Computed values

With GGA-PBEsol, we obtain for Ni2SrF6 (space group P-31m, #162) (remark: doubtful) a CBM effective mass of 5.27 m₀.
Calculations on SnSiN2 (space group Ima2) with r²SCAN yield a CBM effective mass of 0.32 m₀.